crystal	symmetry	theory	remark	result	experiment
potassium niobium selenide KNbSe₃	R3m, rhombohedral	LDA	doubtful: the cell is unstable against strain in DFT	stiffness matrix element C11 37.57 GPa; stiffness matrix element C12 92.25 GPa; stiffness matrix element C13 38.79 GPa; stiffness matrix element C33 71.49 GPa; stiffness matrix element C44 -141.1 GPa	-
body-centered cubic elemental lead	-	GGA-PBEsol	doubtful: the cell is unstable against strain in DFT	stiffness matrix element C11 32.58 GPa; stiffness matrix element C12 54.80 GPa; stiffness matrix element C44 21.21 GPa	-
Ge3 N8 Zr3	R3, rhombohedral	PET-OMat-S (machine-learned potential)	-	stiffness matrix element C11 159.3 GPa; stiffness matrix element C12 94.48 GPa; stiffness matrix element C13 139.4 GPa; stiffness matrix element C33 244.2 GPa; stiffness matrix element C44 42.24 GPa	-
europium indium silicide EuIn₂Si₂	P4mm, tetragonal	PET-OMat-S (machine-learned potential)	-	stiffness matrix element C11 66.90 GPa; stiffness matrix element C12 21.18 GPa; stiffness matrix element C13 21.68 GPa; stiffness matrix element C33 53.73 GPa; stiffness matrix element C44 -6.42 GPa	-
intermetallic ScGa	Pm-3m, cubic	CHGNet 0.3.0 (machine-learned potential)	-	stiffness matrix element C11 68.90 GPa; stiffness matrix element C12 70.09 GPa; stiffness matrix element C44 9.52 GPa	-
Ca3 S1 Si1	P3m1, trigonal	PET-OMat-S (machine-learned potential)	doubtful: the cell is unstable against strain in DFT	stiffness matrix element C11 33.60 GPa; stiffness matrix element C12 46.61 GPa; stiffness matrix element C13 -1.97 GPa; stiffness matrix element C33 34.14 GPa; stiffness matrix element C44 -39.95 GPa	-
lead tin arsenide PbSnAs₂	R3m, rhombohedral	PET-OMAD-S+D3(BJ) (machine-learned potential)	-	stiffness matrix element C11 51.78 GPa; stiffness matrix element C12 12.82 GPa; stiffness matrix element C13 2.53 GPa; stiffness matrix element C33 41.00 GPa; stiffness matrix element C44 -14.84 GPa	-
NaLiCu2Te2	P-3m1	PET-OMat-S (machine-learned potential)	-	stiffness matrix element C11 80.96 GPa; stiffness matrix element C12 36.65 GPa; stiffness matrix element C13 14.82 GPa; stiffness matrix element C33 47.71 GPa; stiffness matrix element C44 3.64 GPa	-
C2 Hf1 Si1	R3m, rhombohedral	GGA-PBEsol	doubtful: the cell is unstable against strain in DFT	stiffness matrix element C11 295.4 GPa; stiffness matrix element C12 98.86 GPa; stiffness matrix element C13 101.4 GPa; stiffness matrix element C33 376.5 GPa; stiffness matrix element C44 -12.15 GPa	-
Ge1 I3 Tl1	R3m, rhombohedral	PET-OMat-S (machine-learned potential)	-	stiffness matrix element C11 15.35 GPa; stiffness matrix element C12 6.58 GPa; stiffness matrix element C13 2.64 GPa; stiffness matrix element C33 7.56 GPa; stiffness matrix element C44 -0.89 GPa	-
LaScO3	P3m1	SevenNet-l3i5 (machine-learned potential)	-	stiffness matrix element C11 162.5 GPa; stiffness matrix element C12 129.4 GPa; stiffness matrix element C13 56.44 GPa; stiffness matrix element C33 100.3 GPa; stiffness matrix element C44 48.11 GPa	-
2H-copper(I) gallium oxide	P6₃/mmc, hexagonal	LDA	doubtful	stiffness matrix element C11 266.5 GPa; stiffness matrix element C12 95.26 GPa; Poisson's ratio (Voigt–Reuss–Hill average) 0.339; polycrystalline longitudinal sound velocity 6.506 km s⁻¹	-
magnesium tin sulfide MgSnS₂	P4mm, tetragonal	rev-vdW-DF2	doubtful: the cell is unstable against strain in DFT	stiffness matrix element C11 11.49 GPa; stiffness matrix element C12 142.9 GPa; stiffness matrix element C13 4.74 GPa; stiffness matrix element C33 23.87 GPa; stiffness matrix element C44 0.96 GPa	-
B20 ruthenium monosilicide	-	CHGNet 0.3.0 (machine-learned potential)	-	stiffness matrix element C11 116.3 GPa; stiffness matrix element C12 181.8 GPa; stiffness matrix element C44 25.98 GPa	-
B1 hafnium(III) nitride	-	GGA-PBEsol	doubtful	stiffness matrix element C11 637.5 GPa; Poisson's ratio (Voigt–Reuss–Hill average) 0.253; polycrystalline longitudinal sound velocity 6.035 km s⁻¹	C11 679 GPa (rock salt), Poisson's ratio 0.25 (cubic)
Zr2W3N5	R-3m	PET-OMat-S (machine-learned potential)	-	stiffness matrix element C11 360.3 GPa; stiffness matrix element C12 302.0 GPa; stiffness matrix element C13 209.0 GPa; stiffness matrix element C33 383.7 GPa; stiffness matrix element C44 162.7 GPa	-
intermetallic HgBi₂	P6/mmm, hexagonal	PET-OMAD-S (machine-learned potential)	-	stiffness matrix element C11 55.24 GPa; stiffness matrix element C12 57.58 GPa; stiffness matrix element C13 22.49 GPa; stiffness matrix element C33 95.61 GPa; stiffness matrix element C44 4.05 GPa	-
intermetallic Zn₂PtGa	F-43m, cubic	SevenNet-0 (machine-learned potential)	-	stiffness matrix element C11 97.43 GPa; stiffness matrix element C12 126.1 GPa; stiffness matrix element C44 18.13 GPa	-
Li2TaNbS6	R3	GGA-PBE	doubtful: the cell is unstable against strain in DFT	stiffness matrix element C11 81.63 GPa; stiffness matrix element C12 33.62 GPa; stiffness matrix element C13 29.96 GPa; stiffness matrix element C33 84.03 GPa; stiffness matrix element C44 -6.18 GPa	-
mercury antimonide Hg₃Sb	Fm-3m, cubic	PET-OMAD-S (machine-learned potential)	-	stiffness matrix element C11 50.49 GPa; stiffness matrix element C12 52.14 GPa; stiffness matrix element C44 -4.91 GPa	-
intermetallic NiIn₂	P-3m1, trigonal	MACE-MPA-0 (machine-learned potential)	-	stiffness matrix element C11 49.71 GPa; stiffness matrix element C12 45.79 GPa; stiffness matrix element C13 38.53 GPa; stiffness matrix element C33 110.7 GPa; stiffness matrix element C44 3.79 GPa	-
intermetallic NiTi₂	Fm-3m, cubic	MACE-MPA-0 (machine-learned potential)	-	stiffness matrix element C11 140.1 GPa; stiffness matrix element C12 90.42 GPa; stiffness matrix element C44 -0.16 GPa	-
nickel	Im-3m, cubic	LDA	doubtful: the cell is unstable against strain in DFT	stiffness matrix element C11 225.0 GPa; stiffness matrix element C12 265.4 GPa; stiffness matrix element C44 176.1 GPa	-
platinum titanium nitride PtTiN₂	R-3m, rhombohedral	SevenNet-l3i5 (machine-learned potential)	doubtful: it relaxed to a cell whose proportions differ from the given one's by over 8%	stiffness matrix element C11 378.6 GPa; stiffness matrix element C12 272.1 GPa; stiffness matrix element C13 284.7 GPa; stiffness matrix element C33 510.3 GPa; stiffness matrix element C44 -301.8 GPa	-
lead magnesium selenide PbMg₅Se₆	P3m1, trigonal	MACE-MPA-0 (machine-learned potential)	-	stiffness matrix element C11 63.02 GPa; stiffness matrix element C12 34.86 GPa; stiffness matrix element C13 28.91 GPa; stiffness matrix element C33 67.53 GPa; stiffness matrix element C44 -16.28 GPa	-
GaBiO2Te	I4mm	MACE-MPA-0 (machine-learned potential)	-	stiffness matrix element C11 107.2 GPa; stiffness matrix element C12 76.15 GPa; stiffness matrix element C13 24.57 GPa; stiffness matrix element C33 49.03 GPa; stiffness matrix element C44 -2.73 GPa	-
intermetallic W₄CoNi	R-3m, rhombohedral	PET-OMat-S (machine-learned potential)	-	stiffness matrix element C11 298.0 GPa; stiffness matrix element C12 246.9 GPa; stiffness matrix element C13 189.7 GPa; stiffness matrix element C33 261.6 GPa; stiffness matrix element C44 5.69 GPa	-
S1 Se1 Si1	P3m1, trigonal	PBE+D3(BJ)	doubtful	stiffness matrix element C11 182.8 GPa	-
cobalt palladium nickel arsenide Co₂PdNiAs₂	P-62m, hexagonal	PET-OMat-S (machine-learned potential)	-	stiffness matrix element C11 179.3 GPa; stiffness matrix element C12 195.2 GPa; stiffness matrix element C13 132.2 GPa; stiffness matrix element C33 157.6 GPa; stiffness matrix element C44 -33.88 GPa	-
Nb	Fm-3m	WC	doubtful: the cell is unstable against strain in DFT	stiffness matrix element C11 -15.66 GPa; stiffness matrix element C12 275.0 GPa; stiffness matrix element C44 -61.23 GPa	-
Ge6 Si5 Ta1	P-4m2, tetragonal	PET-OMAD-S (machine-learned potential)	-	stiffness matrix element C11 122.5 GPa; stiffness matrix element C12 36.98 GPa; stiffness matrix element C13 63.89 GPa; stiffness matrix element C33 125.2 GPa; stiffness matrix element C44 -50.73 GPa	-
intermetallic LiCo₆Bi₄	P-6m2, hexagonal	MACE-MPA-0 (machine-learned potential)	-	stiffness matrix element C11 113.7 GPa; stiffness matrix element C12 118.6 GPa; stiffness matrix element C13 65.64 GPa; stiffness matrix element C33 96.96 GPa; stiffness matrix element C44 20.94 GPa	-